DFT results

Compound	Space group	Theory	Remark	Highest zone-center phonon frequency [cm-1]
Zn2NiCo	P4/mmm, no. 123	r²SCAN	without LO-TO splitting	291